DFT results

HSE06 gives Au2AgSb (P4/mmm) a V/N of 19.4 Å^3/atom. PET-OMat-S (machine-learned potential) gives CsRbCaFeH6 (P3m1) a ΔHf of -0.25 eV atom⁻¹. PBEsol predicts that trigonal AuSnSb (#156) (remark: without LO-TO splitting) has an ω_max(Γ) of 132 cm⁻¹. LDA predicts that Ba2CoB2O6 (R-3m) (+1.2% biaxial strain in the (0001) plane) has a net magnetization of 0.27 Bohr magnetons per atom.